Al2CoPt2MnTi2 (space group P-4m2, No. 115) / PET-OMat-S (machine-learned potential) / lowest optical phonon at the zone centre (negative if imaginary): 100.7 cm⁻¹
C6H4S4 (space group P21/c, No. 14), pressure: 1.5 GPa / PBEsol+D3(BJ) (remark: doubtful) / electron effective mass: 1.21 electron masses
SnHfSr2O6 (space group C2/m, No. 12), pressure: 10 GPa / DFT-HSE06 / theoretical band gap: 6.5 eV
Sn4GeSi3 (space group Cm, No. 8), (001)-plane biaxial strain: +0.8% / DFT-r2SCAN / volume: 28 Å³ per atom
NiPtCo2 (space group Amm2, No. 38), (100)-plane biaxial strain: -3% / DFT-r2SCAN (remark: doubtful: the average over energy may be far from the value at the Fermi level itself, and can even change the other way) / density of states within about 0.2 eV of the Fermi level: 0.798 states/eV per atom / spin polarisation near the Fermi level: -67.56 %
Mg2Ge3ZnS6 (space group P2/m) / PET-OMAD-S (machine-learned potential) / formation energy: -0.7 eV per atom
In3Al2P3Sb2 (space group Imm2), -0.5% uniaxial strain along [100] / DFT-PBEsol / volume: 27 Å³ per atom
XeF2 (space group I4/mmm, No. 139) / MACE-MPA-0+D3(BJ) (machine-learned potential) / volume: 22 Å³ per atom
CrCdKBr6 (space group P312, No. 149) / DFT-HSE06 / theoretical band gap: 3.2 eV
Cu3Pt4W (space group I4/mmm, No. 139) / DFT-HSE06 / density of states within about 0.2 eV of the Fermi level: 0.287 states/eV per atom
TiSb3P (space group Pm, No. 6), +3% axial strain along [010] at fixed cross-section / DFT-HSE06 / density of states within about 0.2 eV of the Fermi level: 0.477 states/eV per atom / uniaxial stress, positive in tension: 2.570 GPa
MgSr2SO6 (space group Fm-3m, No. 225) / SevenNet-0 (machine-learned potential) / shear modulus (Hill average): 76.37 GPa / Young's modulus (Hill average): 195.6 GPa / elastic constant C11: 215.9 GPa / elastic constant C12: 114.7 GPa / elastic constant C44: 100.7 GPa / Poisson's ratio (Hill average): 0.280